Simulation summary

Within DFT-PBEsol, Si$_6$Sn$_5$Ge (No. 157) is found to have a mixing enthalpy with respect to P63mc SiSn and P63mc SiGe of 8.710 meV/atom.